DFT results

According to PBE, rock-salt lithium chloride (Fm3̄m) has a cell length a of 5.150 Å, a calculated density of 2.062 g/cm^3, an average nearest-neighbor distance of 2.575 Å and an average distance from Li to its 6 nearest neighbors of 2.575 Å. In the lab, it shows a = 5.13 Å (cF8) and a density of 2.07 g/cm³ (theoretical density). At the PBEsol level, substitutional Ge on the Si site in silicon dioxide (P6₃22) (on 1 of 12 sublattice sites) shows a cell length a of 5.061 Å, a c-axis length of 8.644 Å, an average bond length at the dopant site (4 nearest neighbors) of 1.732 Å and a relative variation of the volume per atom of 0.543 %.